C solutes at the asymmetric Σ75 52.2° (3 4̄ 0)/(2 1̄1 10) interface in fcc Ir (lowest-lying configuration found, 5.41 solute atoms nm⁻²) was studied in RPBE (remark: not checked against measurements; the solute changed the boundary's structure), where its per-solute average segregation energy vs. the ground-state site in bulk Ir, negative if bound equals -1.58 eV.